{"formula": "bare TiN(100)", "case": "reaction MoO2Cl2 → MoO2Cl2* (between the inhibitors) at a full inhibitor layer of 1-hexyne (bound by BuCCH → C6H9* + ½ H2; 5.6 per nm²), less one molecule per cell,, 1.78 nm² cell", "xc": "rev-vdW-DF2//r2SCAN+rVV10", "remark": "not checked against measurements; the top may be a constrained point on the way into the layer", "transition-state energy (relative to the separated reactants) [eV]": -0.17, "activation barrier (from the adsorbed state) [eV]": 0.38}
{"formula": "ferroelectric orthorhombic hafnium dioxide", "case": "Hf-site Ta, net spin 2 μB at charge -1 and 1 μB at charge -2", "xc": "DD-r2SCAN", "remark": "one charge is never the lowest (negative U); such values missed their lab check", "vertical photoionization energy (electron release from charge -2) [eV]": 2.76, "vertical emission energy if radiative (hole capture at charge -2) [eV]": 4.11}
{"formula": "Ru (0001), bare", "case": "reaction Ru(chd)(CO)3 → Ru(chd)(CO)2* + CO* (Ru(chd)(CO)3 = tricarbonyl(1,3-cyclohexadiene)ruthenium) at a full inhibitor layer of butanethiol (bound by BuSH → C4H9S* + ½ H2; 5.7 per nm²), less one molecule per cell,, 1.57 nm² cell, gas at 10 Pa", "xc": "transition-state theory on r2SCAN+rVV10", "remark": "not checked against measurements; from a constrained structure, not a true saddle; other bonds change too; the inhibitors move aside, over an unknown barrier; the top may be a constrained point on the way into the layer; with estimated vibrations", "log10 of the prefactor of the reaction from the adsorbed state in s⁻¹ (250 °C)": 10.6, "log10 of the rate constant of the reaction from the adsorbed state in s⁻¹ (250 °C)": -1.3}
{"formula": "orthorhombic tritantalum pentanitride", "case": "interstitial Mo atom", "xc": "DD-RSH-CAM", "remark": "a lower state may be missing; less sure for a partly filled d or f shell; this method missed its lab check", "transition level above valence band (+4/+2) [eV]": 1.50, "transition level below conduction band (+4/+2) [eV]": 0.80}